Simulation summary

At the PBEsol level, the (100) surface of Ga2AlAsSb2 (space group Imm2) (8.6 Å film) shows an electron affinity of 4.25 eV.
At the PBEsol level, ordered In0.6Ga0.4P0.4As0.6(11-20) (space group R3m, no. 160) (6.2 Å film) shows an electron affinity of 4.72 eV.
According to PBE, the (001) surface of α-cristobalite SiO2 (space group P41212) (8.6 Å film) has an electron affinity of 4.16 eV. Experimentally, SiO2 (amorphous) has an electron affinity of 0.9 eV (298 K).
At the HSE06 level, the (001) surface of rock-salt GaN (space group Fm-3m) (12.8 Å film) shows an electron affinity of 4.15 eV. Experiment gives GaN (P63mc) an electron affinity of 4.1 eV (n-type).
At the HSE06@PBE level, chalcopyrite MgSiAs2(110) (10.5 Å film) shows an electron affinity of 4.02 eV.
At the PBE level, a film, in (100) orientation, of ordered Ga0.4Al0.6As (about 8 Å thick ({110} on the underlying cubic axes), with P for the outermost As) shows an electron affinity of 4.13 eV.
At the HSE06@PBE level, a sheet of Sn3SiS8 (space group C2/m) (2 layers) shows an electron affinity of 5.13 eV.
At the PBE+D3(BJ) level, a sheet of rhombohedral Bi2Se3 (space group R-3m) (1 layer) shows an electron affinity of 5.00 eV.
According to PW91, the (001) surface of Ruddlesden-Popper Ba2SnO4 (space group I4/mmm) (6.6 Å film) has an electron affinity of 1.33 eV.
At the vdW-DF-cx level, monoclinic NaNiO2(100) (5.0 Å film) shows an electron affinity of 6.09 eV.
According to PBE+D3(BJ), ordered In0.5Ga0.5N(100) (space group Pmn2_1, no. 31) (6.8 Å film) has an electron affinity of 4.66 eV.
According to LDA, TaNbO5(100) (space group Pmn2_1, no. 31) (5.7 Å film) has an electron affinity of 4.17 eV.
At the PBE level, the (100) surface of SnSiO4 (space group P-421m) (8.9 Å film) shows an electron affinity of 5.58 eV.
According to LDA, a two-dimensional (2D) nanosheet of As (remark: doubtful: the cell's symmetry or starting geometry may have kept it from a lower structure) has an electron affinity of 4.12 eV.
At the PBEsol+U level, TiSiO4(100) (space group Cmmm, no. 65) (12.5 Å film) shows an electron affinity of 6.08 eV.
According to LDA, InSb-I(110) (7.0 Å film) has an electron affinity of 4.45 eV. Experiment gives it an electron affinity of 4.59 eV (single crystal, (110) face, photoelectric threshold minus gap).
According to PBE+D3(BJ), a two-dimensional (2D) nanosheet of ZrSSe (space group C2/m, no. 12) (2 layers) has an electron affinity of 5.34 eV.
According to HSE06@PBE, a two-dimensional (2D) nanosheet of Sb2Se3 (space group Pnma, no. 62) (2 layers) has an electron affinity of 4.02 eV. Measurements on Sb2Se3 (Pnma) find an electron affinity of 4.15 eV.
According to PBEsol, a two-dimensional (2D) nanosheet of Si3H (with F for the outermost H) has an electron affinity of 5.77 eV.
At the PBEsol+D3(BJ) level, a two-dimensional (2D) nanosheet of BiSbSeTe2 (space group P2_1/m, no. 11) (1 layer) shows an electron affinity of 4.47 eV.
At the PBEsol level, a film, in (100) orientation, of ordered Mg0.8Zn0.2O (about 13 Å thick ({211} on the underlying cubic axes), with Ca for the outermost Mg) shows an electron affinity of 2.39 eV.
According to PBEsol, ordered In0.5Ga0.5P0.5As0.5(11-20) (space group P3m1, no. 156) (6.1 Å film) has an electron affinity of 4.55 eV.
At the PBE+D3(BJ) level, wurtzite CdTe(10-10) (11.9 Å film) shows an electron affinity of 3.95 eV. Measurements on CdTe (F-43m) find an electron affinity of 4.28 eV (p-type).
At the PBEsol level, Ga3As2Sb(100) (space group I-4m2, no. 119) (8.2 Å film) shows an electron affinity of 4.03 eV.
At the HSE06 level, a two-dimensional (2D) nanosheet of BP (space group P6_3/mmc, no. 194) (3 layers) shows an electron affinity of 4.93 eV.
At the vdW-DF-cx level, hexagonal InN(11-20) (3.5 Å film) shows an electron affinity of 4.15 eV. Measurements on InN (P63mc) find an electron affinity of 5.8 eV (approximate).
According to revPBE+D3(BJ), ilmenite MgSnO3(11-20) (5.3 Å film) has an electron affinity of 4.49 eV.
According to PBEsol, ZnGeN2(11-20) (space group R3m, no. 160) (4.8 Å film) has an electron affinity of 5.12 eV.
At the WC level, the (010) surface of SnGe5 (space group Imm2) (18.5 Å film, hydrogen-capped) shows an electron affinity of 3.88 eV.
At the PBE+D3(BJ) level, a two-dimensional (2D) nanosheet of InSb3Te6 (space group Cm, no. 8) (1 layer) (remark: doubtful) shows an electron affinity of 4.61 eV.
At the r2SCAN level, ordered Ga0.5Al0.5N(11-20) (space group P3m1, no. 156) (6.3 Å film) shows an electron affinity of 3.31 eV.
At the PBE level, MgSiN2(11-20) (space group P3m1, no. 156) (9.3 Å film) shows an electron affinity of 3.02 eV.